Within DFT-LDA, substitutional germanium on the phosphorus site (site 1 of 8) in Al3In5P8 [Cm, #8] (1 in 16) (remark: doubtful: the moment doesn't fit the electron count, so bands are partly filled on this k-mesh) is found to have a total spin magnetic moment of the cell of 0.556 μ_B and a maximum site-projected spin moment of 0.109 μ_B.
The (001) surface of WRh2 [I41/amd] (17.2 Å film) was studied in SG4, where its calculated energy gap equals 0.0 eV.